DFT results

## K2ReICl5 (I4mm, No. 107)
PBE results
remark: doubtful: the cell and its end members may not have kept one structure
formation energy referenced to the Fm-3m phases of K2ReI6 and K2ReCl6: 15.63 meV/atom